Simulation summary

| formula | space group | system | functional | result |
|---|---|---|---|---|
| MgLu2GeO6 | R3 | (0001) in-plane biaxial strain of +2.4%, no out-of-plane cell relaxation | DFT (PBEsol) | energy difference ΔE with respect to the unstrained lattice 16.48 meV per atom; ⟨σ∥⟩ (tension positive) 9.419 GPa |
| 4H-silicon carbide | P63mc | +2.4% axial strain along [11-20] at fixed cross-section | GFN1-xTB (tight binding) | energy difference ΔE with respect to the unstrained lattice 7.811 meV per atom; uniaxial stress σ (positive in tension) 9.068 GPa |